crystal & space group & functional & result & observed \\
\hline
HfTiAlB$_6$ & P-6m2 & r²SCAN+rVV10 & ρ 6.58 g/cc; energy above the lowest-energy combination of other phases 67 meV/atom; crystal binding energy relative to isolated atoms 6.60 eV atom⁻¹; DOS at the Fermi level 0.17 per eV per atom & - \\
Y$_2$ScAlN & P4/mmm & r²SCAN & ρ 4.34 g/cc; energy above the lowest-energy combination of other phases 21 meV/atom; crystal binding energy relative to isolated atoms 5.21 eV atom⁻¹; DOS at the Fermi level 0.48 per eV per atom & - \\
SnTe & P6$_3$mc & r²SCAN+rVV10 & ρ 6.24 g/cc; energy above the lowest-energy combination of other phases 29 meV/atom; crystal binding energy relative to isolated atoms 3.24 eV atom⁻¹ & SnTe (Fm-3m): density 6.44 g/cm³, cohesive energy 568 kJ/mol (heats of formation) \\
Ti2CuAl5 & P4/mmm & PBEsol & ρ 4.12 g/cc; energy above the lowest-energy combination of other phases -13 meV/atom; DOS at the Fermi level 0.36 per eV per atom & - \\